* CuZn(SeO3)2 [P21/c]: hybrid DFT (HSE06) calculated band gap Eg 3.30 eV
* monoclinic C8H20AuClN4O2 [C2/c, #15]: hybrid DFT (HSE06) calculated band gap Eg 4.84 eV
* orthorhombic HfCrB2 [Amm2, #38]: DFT (r2SCAN) calculated band gap Eg 0.00 eV
* ZrO2 [Pnma]: hybrid DFT (HSE06) calculated band gap Eg 5.12 eV; vs expt.: ZrO2 (phase not stated): band gap 5.8 eV (indirect)
* C16H10Br2F4N6O2 [P-1]: hybrid DFT (HSE06) calculated band gap Eg 3.97 eV
* orthorhombic Ca3Au5Zn6 [Pmmn, #59]: DFT (r2SCAN) calculated band gap Eg 0.00 eV
* orthorhombic Rb2LiCoF6 [Immm, #71]: hybrid DFT (HSE06) calculated band gap Eg 4.06 eV
* monoclinic C6H12Br2N4NiO2 [P21/c, #14]: hybrid DFT (HSE06) calculated band gap Eg 4.53 eV
* rhombohedral Li2ScGaCl6 [R3, #146]: hybrid DFT (HSE06) calculated band gap Eg 3.90 eV
* trigonal magnesium phosphide [P-3m1, #164]: hybrid DFT (HSE06) calculated band gap Eg 1.86 eV; vs expt.: Mg3P2 (Ia-3): band gap 1.6 eV (approximate value)
* monoclinic Ag2Sc2US6 [C2/m, #12]: hybrid DFT (HSE06) calculated band gap Eg 2.38 eV
* cubic Rb2LiBiCl6 [Fm-3m, #225]: hybrid DFT (HSE06) calculated band gap Eg 4.53 eV